DFT results

monoclinic Sr11Mg2Si10 in C2/m, no. 12; r²SCAN; first-neighbor distance r(Si–Si) 2.45 Å; Mg–Si nearest-neighbor distance 2.80 Å; Sr–Si nearest-neighbor distance 3.18 Å
monoclinic Rb2NaUBr6 in P2_1/c, no. 14; r²SCAN+U; U–Br nearest-neighbor distance 2.91 Å; Na–Br nearest-neighbor distance 2.93 Å; Rb–Br nearest-neighbor distance 3.46 Å
cubic KNa2Sb in Fm-3m, no. 225; r²SCAN+rVV10; K–Na nearest-neighbor distance 3.32 Å; Na–Sb nearest-neighbor distance 3.32 Å
Ca2La2Rh3 in R-3m; r²SCAN; La–Rh nearest-neighbor distance 2.93 Å; Ca–Rh nearest-neighbor distance 3.10 Å
monoclinic CuAl2CrTi2S8 in Cm, no. 8; r²SCAN; Cu–S nearest-neighbor distance 2.24 Å; Al–S nearest-neighbor distance 2.27 Å; Ti–S nearest-neighbor distance 2.37 Å; Cr–S nearest-neighbor distance 2.38 Å
monoclinic La2Pd2Zn3 in C2/m, no. 12; r²SCAN; Pd–Zn nearest-neighbor distance 2.62 Å; La–Pd nearest-neighbor distance 2.93 Å
monoclinic Nd3IrO7 in Pm, no. 6; r²SCAN; Ir–O nearest-neighbor distance 1.90 Å; Nd–O nearest-neighbor distance 2.28 Å
monoclinic RbCr4TiSe8 in C2/m, no. 12; r²SCAN; Cr–Se nearest-neighbor distance 2.50 Å; Ti–Se nearest-neighbor distance 2.58 Å; Rb–Se nearest-neighbor distance 3.58 Å
tetragonal Mn2Pd9Sn in P4/mmm, no. 123; r²SCAN; Mn–Pd nearest-neighbor distance 2.75 Å; first-neighbor distance r(Pd–Pd) 2.75 Å; Pd–Sn nearest-neighbor distance 2.80 Å
hexagonal Nd2Zn6Ge3 in P-62m, no. 189; r²SCAN; first-neighbor distance r(Zn–Zn) 2.48 Å; Zn–Ge nearest-neighbor distance 2.51 Å; Nd–Ge nearest-neighbor distance 3.13 Å
tetragonal Sc4MgRu in P4/mmm, no. 123; r²SCAN; Sc–Ru nearest-neighbor distance 2.76 Å; Sc–Mg nearest-neighbor distance 3.23 Å
orthorhombic Nb12NiGa3 in Pmmm, no. 47; r²SCAN; first-neighbor distance r(Nb–Nb) 2.45 Å; Nb–Ni nearest-neighbor distance 2.83 Å; Nb–Ga nearest-neighbor distance 2.84 Å
Rb2CaGeBr6 in Fm-3m; r²SCAN+rVV10; Ge–Br nearest-neighbor distance 2.75 Å; Ca–Br nearest-neighbor distance 2.82 Å; Rb–Br nearest-neighbor distance 3.93 Å
Sn2B2O5 in P1; r²SCAN; B–O nearest-neighbor distance 1.37 Å; Sn–O nearest-neighbor distance 2.12 Å
orthorhombic YRhB4 in Pbam, no. 55; r²SCAN; first-neighbor distance r(B–B) 1.71 Å; Rh–B nearest-neighbor distance 2.25 Å; Y–B nearest-neighbor distance 2.63 Å
trigonal AuSbTe in P3m1, no. 156; r²SCAN+rVV10; Au–Sb nearest-neighbor distance 2.79 Å; Au–Te nearest-neighbor distance 2.86 Å